First-principles data

- surface reaction CCCCC_ads → CCC_ads + C2_ads on Al3Ta(110), Al termination: RPBE//rev-vdW-DF2 E_a from the adsorbed reactant 1.10 eV
- hydroxylated monoclinic HfO2(001), with 7.6 bridging OH per nm², C atom (in C9H24HfN3; bonded to 3 H and N; one of 3 alike) of the adsorbed product of the step O-H* + Hf(NEtMe)4 → O-Hf(NEtMe)3* + HNEtMe, coverage 0.95 per nm²: HSE06 ΔSCF on r2SCAN+rVV10 geometries (remark: its lab check passed, but had no case like this; the product may have lower forms) binding energy E_b of the carbon 1s level with respect to the vacuum level of the surface without adsorbates (calibrated to one measured line) 290.16 eV